Calculated properties

When Al2Cr (space group Cmcm) is calculated with r2SCAN+rVV10, the density of states within about 0.4 eV of the Fermi level is 0.315 states/eV per atom and the largest spin moment on one atom is 2.381 μB.
When a Zr atom occupying a Ti lattice site (site 2 of 3) in TaTiO4 (space group Cmm2) (substituted fraction x = 1/6) is calculated with PBEsol, the density of states within about 0.4 eV of the Fermi level is 0.471 states/eV per atom, the spin polarisation near the Fermi level is 32.98 %, the net spin moment of the cell is 4.848 μB and the largest spin moment on one atom is 0.536 μB.
We ran r²SCAN on Ag2BaSiS3Se (space group Cm) and found that its lattice constant a is 8.162 Å, its lattice constant b is 9.602 Å and its lattice constant c is 6.309 Å.
When Zr3S2Se3Te (space group Cm) is calculated with r2SCAN+D3(BJ) (remark: doubtful: the gap is so narrow that the bands may be crossed or inverted), the calculated band gap is 0.14 eV.